Simulation summary

When PtSrF6 (R-3) is calculated with r2SCAN, the first-order pressure coefficient of the electronic gap is -15.1 meV/GPa, the theoretical derivative of the band gap with respect to ln V is 0.25 eV, the theoretical V(∂Eg^dir/∂V) is -0.17 eV and the K is 16.4 GPa.
When GeSbSe (C2/m) is calculated with r²SCAN+rVV10, the first-order pressure coefficient of the electronic gap is -124 meV/GPa, the theoretical derivative of the band gap with respect to ln V is 2.90 eV, the theoretical V(∂Eg^dir/∂V) is 0.16 eV and the K is 23.4 GPa.
When K3TbSi2O7 (P63/mcm) is calculated with r2SCAN (remark: 4f levels left out), the first-order pressure coefficient of the electronic gap is 27.2 meV/GPa, the theoretical derivative of the band gap with respect to ln V is -2.61 eV, the theoretical V(∂Eg^dir/∂V) is -2.61 eV and the K is 96.0 GPa.
When CaFeTiP3O12 (R3c) is calculated with r²SCAN+U, the first-order pressure coefficient of the electronic gap is 31.4 meV/GPa, the theoretical derivative of the band gap with respect to ln V is -4.25 eV, the theoretical V(∂Eg^dir/∂V) is -4.25 eV, the log-log slope of magnetic moment versus volume is 0.02 and the K is 135 GPa.
We ran r2SCAN on Zn3Ca4F14 (P-62m) and found that its first-order pressure coefficient of the electronic gap is 37.6 meV/GPa, its theoretical derivative of the band gap with respect to ln V is -3.64 eV, its theoretical V(∂Eg^dir/∂V) is -3.92 eV and its K is 96.7 GPa.
We ran r²SCAN+rVV10 on Cu(C3H4O3N)2·2H2O (P-1) and found that its first-order pressure coefficient of the electronic gap is -66.7 meV/GPa, its theoretical derivative of the band gap with respect to ln V is 1.13 eV, its theoretical V(∂Eg^dir/∂V) is 1.11 eV and its K is 16.9 GPa.
When K2Fe2O7B2 (P321) is calculated with r²SCAN+U, the first-order pressure coefficient of the electronic gap is 4.4 meV/GPa, the theoretical derivative of the band gap with respect to ln V is -0.20 eV, the theoretical V(∂Eg^dir/∂V) is -0.27 eV, the log-log slope of magnetic moment versus volume is 0.04 and the K is 45.4 GPa.
We ran r2SCAN on Zn5Rb2As4 (Cmcm) and found that its first-order pressure coefficient of the electronic gap is 49.0 meV/GPa, its theoretical derivative of the band gap with respect to ln V is -2.45 eV and its K is 50.0 GPa.
We ran r²SCAN+rVV10 on C9H14O4S (P-1) and found that its first-order pressure coefficient of the electronic gap is -27.4 meV/GPa, its theoretical derivative of the band gap with respect to ln V is 0.35 eV, its theoretical V(∂Eg^dir/∂V) is 0.29 eV and its K is 12.8 GPa.
When sodium arsenide (Na3As) (Fm-3m) is calculated with r2SCAN, the first-order pressure coefficient of the electronic gap is 148 meV/GPa, the theoretical derivative of the band gap with respect to ln V is -4.08 eV, the theoretical V(∂Eg^dir/∂V) is -4.08 eV and the K is 27.5 GPa. Experiment gives Na3As (α, P63/mmc) a bulk modulus of 24.5 GPa.
We ran r²SCAN+rVV10 on HgAg2GeTe3S (Cm) and found that its first-order pressure coefficient of the electronic gap is 77.0 meV/GPa, its theoretical derivative of the band gap with respect to ln V is -2.94 eV, its theoretical V(∂Eg^dir/∂V) is -2.94 eV and its K is 38.2 GPa.
We ran r²SCAN+rVV10 on BiSrBS4 (C2/m) and found that its first-order pressure coefficient of the electronic gap is -113 meV/GPa, its theoretical derivative of the band gap with respect to ln V is 3.69 eV, its theoretical V(∂Eg^dir/∂V) is 2.90 eV and its K is 32.6 GPa.